First-principles data

| Formula | Symmetry | System | Method | Remark | Result |
|---|---|---|---|---|---|
| alpha-cristobalite SiO$_2$ | P4$_1$2$_1$2 | -1.2% [100] uniaxial strain | GGA-PBE | - | harmonic mean of the directional hole effective masses 1.827 m₀ |
| ZrS2 | P21/c | +0.75% uniaxial strain along [001] | GFN1-xTB (tight binding) | - | atomic volume 21.2 Å3/atom |
| MoNbCN | R3m | - | GGA-PBEsol | without LO-TO splitting | highest optical phonon frequency at Γ 723 cm-1 |
| ordered Hg$_{0.5}$Zn$_{0.5}$S$_{0.5}$Se$_{0.5}$ | R3m | +2% [0001] uniaxial strain | GGA-PBEsol | doubtful: the gap is so narrow that the bands may be crossed or inverted | theoretical smallest direct gap 0.112 eV |
| YSc2AlN4 | I4/mmm | - | LAK | - | theoretical smallest direct gap 0.972 eV |
| ZnFeNiO$_4$ | Imma | - | r²SCAN | - | magnetization M 0.17 μB per atom |
| NbWCN | Pmm2 | - | r²SCAN | without LO-TO splitting | highest optical phonon frequency at Γ 664 cm-1 |
| GeSiN$_2$O | P2$_1$ | biaxially strained by +1.5% in the (100) plane | HSE06@PBE | - | theoretical VBM–CBM gap 4.95 eV |